Calculated properties

## Fe4CuLiO8 in P43212
r2SCAN+U results
rigidity modulus: 74 GPa
Young's modulus of elasticity: 193 GPa

## (01-2) Ta2Sn3Zn2O13 surface in P-1
r²SCAN results
surface formation energy: 1.25 J/m²

## ZnMg3O4 in Pm-3m, ion: H, by: interstitial, directions: 1
HSE06 (on a learned potential's structures, which DFT didn't relax again where its forces were small, with any size correction from that potential's own relaxations, and in HSE06's lattice) results
HSE06 migration barrier of interstitial H along the lowest-energy path: 0.35 eV

## HfW7 in Im-3m, (211) surface
r²SCAN results
surface formation energy: 3.50 J/m²